- triclinic Ba2Sr2Hf3ZrO12 (P-1, triclinic): PBE (remark: doubtful) hole effective mass (harmonic mean over directions) 2.043 m0
- rhombohedral CsKZnS2O6 (R3m, rhombohedral): PBE hole effective mass (harmonic mean over directions) 5.759 m0, mixing energy relative to Cs2ZnS2O6 and K2ZnS2O6 in the R-3m structure 6.062 meV per atom
- tetragonal CsK3I2Br2 (I4/mmm, tetragonal): vdW-DF (remark: doubtful) hole effective mass (harmonic mean over directions) 1.066 m0
- GaB3P4 (P-43m): PBEsol (remark: doubtful: the gap is so narrow that the bands may be inverted) hole effective mass (harmonic mean over directions) 0.237 m0
- orthorhombic ZrSnS4 (Imma, orthorhombic): PBEsol (remark: doubtful: the gap is so narrow that the bands may be inverted) hole effective mass (harmonic mean over directions) 0.596 m0
- rhombohedral NaLiTaNbO6 (R3, rhombohedral): PBEsol (remark: doubtful) hole effective mass (harmonic mean over directions) 2.251 m0
- monoclinic SnSiGe2O8 (P2, monoclinic): PBE+D3 (remark: doubtful) hole effective mass (harmonic mean over directions) 2.097 m0
- Cd3F2Cl4 (I4/mmm): PBEsol+D3(BJ) hole effective mass (harmonic mean over directions) 0.788 m0, highest Γ-point phonon frequency of the simulation cell 542.9 1/cm
- Li9Bi2Sb (Immm): r2SCAN hole effective mass (harmonic mean over directions) 0.256 m0, highest Γ-point phonon frequency of the simulation cell 392.2 1/cm, mixing energy relative to Li3Bi and Li3Sb in the Fm-3m structure 1.202 meV per atom
- tetradymite (Bi2Te2S), free-standing 2D crystal, 1 layer: r2SCAN+D3(BJ) hole effective mass (harmonic mean over directions) 0.347 m0
- monoclinic SrCaPbSnO6 (Cm, monoclinic): LAK hole effective mass (harmonic mean over directions) 1.691 m0
- monoclinic InScAl2O6 (Cm, monoclinic): r2SCAN hole effective mass (harmonic mean over directions) 2.213 m0
- monoclinic InB5N6 (Cm, monoclinic): PBEsol (remark: doubtful) hole effective mass (harmonic mean over directions) 0.995 m0
- rhombohedral CaSn3Ta4O14 (R-3m, rhombohedral): SCAN (remark: doubtful) hole effective mass (harmonic mean over directions) 0.870 m0
- bct C (I4/mmm): GFN1-xTB (tight binding) hole effective mass (harmonic mean over directions) 0.633 m0, highest Γ-point phonon frequency of the simulation cell 1353 1/cm [experiment: C (diamond, Fd-3m): hole mass = 1.1 m_e (single crystal, effective mass from Hall data, natural p-type, Hall measurements)]
- trigonal MoSeTe (P-3m1, trigonal), free-standing 2D crystal, 3 layers: rev-vdW-DF2 hole effective mass (harmonic mean over directions) 0.878 m0